formula; symmetry; theory; remark; mixing energy relative to Pd and Au in the Fm3̄m structure [meV atom⁻¹]
L10 PdAu; P4/mmm; DFT (LDA); doubtful: it includes the strain energy of another functional's geometry; -53.10